Formula  Symmetry  Functional  Result
Hf$_{4}$CNS$_{2}$  #164  r2SCAN meta-GGA  orbital-resolved DOS at E$_{F}$ for Hf 5d (eV⁻¹ per Hf atom) 0.55; orbital-resolved DOS at E$_{F}$ for C 2p (eV⁻¹ per C atom) 0.056; orbital-resolved DOS at E$_{F}$ for N 2p (eV⁻¹ per N atom) 0.075; orbital-resolved DOS at E$_{F}$ for S 3p (eV⁻¹ per S atom) 0.064
Y8P3Se4S  R-3m  r2SCAN meta-GGA  orbital-resolved DOS at E$_{F}$ for Y 4d (eV⁻¹ per Y atom) 0.48; orbital-resolved DOS at E$_{F}$ for P 3p (eV⁻¹ per P atom) 0.050; orbital-resolved DOS at E$_{F}$ for Se 4p (eV⁻¹ per Se atom) 0.063; orbital-resolved DOS at E$_{F}$ for S 3p (eV⁻¹ per S atom) 0.042
Sn6P2TeSe3  C2/m  r2SCAN+rVV10  orbital-resolved DOS at E$_{F}$ for Sn 5s (eV⁻¹ per Sn atom) 0.19; orbital-resolved DOS at E$_{F}$ for Sn 5p (eV⁻¹ per Sn atom) 0.18; orbital-resolved DOS at E$_{F}$ for P 3p (eV⁻¹ per P atom) 0.36; orbital-resolved DOS at E$_{F}$ for Te 5s (eV⁻¹ per Te atom) 0.021; orbital-resolved DOS at E$_{F}$ for Te 5p (eV⁻¹ per Te atom) 0.31; orbital-resolved DOS at E$_{F}$ for Se 4p (eV⁻¹ per Se atom) 0.34
NbVRu  #129  r2SCAN meta-GGA  orbital-resolved DOS at E$_{F}$ for Nb 4d (eV⁻¹ per Nb atom) 0.99; orbital-resolved DOS at E$_{F}$ for V 3d (eV⁻¹ per V atom) 0.47; orbital-resolved DOS at E$_{F}$ for Ru 4d (eV⁻¹ per Ru atom) 0.43